crystal  space group  case  method  remark  volume [Å³ per atom]
AuAg  Pmma, #51  -  DFT (r2SCAN)  -  17.4
GeCu2O4  C2/c, #15  biaxial ε∥ = -1.5%, (110) plane  DFT (r2SCAN)  -  10.6
Co3FeSc2  R-3m, #166  biaxial ε∥ = -0.8%, (0001) plane  DFT (r2SCAN)  doubtful  13.8
Sn3Cu7Ni2  P3m1, #156  -  SevenNet-0 (machine-learned potential)  -  14.0
Zr2Mn3Ga  R-3m  at 5 GPa  PET-OMat-S (machine-learned potential)  -  14.4
BaAgCu2  R-3m  -  MS-PBEl  -  23.6
HgSn2Mg2Te5  Cm, #8  -  PET-OMAD-S (machine-learned potential)  -  28.1
MoTa8  I4/mmm, #139  -  SevenNet-l3i5 (machine-learned potential)  -  18.0